* Ca2PtPd3Ga4 in C222, Cd substituting for Ga (site 2 of 3), 1 in 12: LDA DOS near EF (about ±0.4 eV) 0.446 states/eV per atom
* trigonal MoVS3Se in P3m1, no. 156, neutral point defect Va_S (site 3 of 6), 36-atom cell: PBEsol+DMFT largest lasting magnetic moment of any d shell in the paramagnetic regime 0.597 Bohr magnetons, highest instantaneous on-site magnetic moment of the d electrons 1.868 Bohr magnetons
* TiTa3V8 in P3m1: r2SCAN DOS near EF (about ±0.4 eV) 1.218 states/eV per atom
* monoclinic BiSb2GaTe6 in Cm, no. 8, two-dimensional structure, 1 layer: BEEF-vdW computed bandgap energy 0.51 eV
* trigonal In3As2Sb in P-3m1, no. 164, neutral point defect In_As, 24-atom cell: r2SCAN DOS near EF (about ±0.4 eV) 0.435 states/eV per atom
* rhombohedral Ir2PdSn4 in R-3m, no. 166: PBEsol DOS near EF (about ±0.4 eV) 0.424 states/eV per atom
* rhombohedral InGa4As3Sb2 in R3m, no. 160: SG4 (remark: doubtful: it includes the strain energy of another functional's geometry) enthalpy of formation -0.14 eV/atom
* tetragonal MoRu3Si2 in P4/mmm, no. 123, point defect Co_Ru (13-fold site), 1 in 12: PBEsol substitution energy 0.31 eV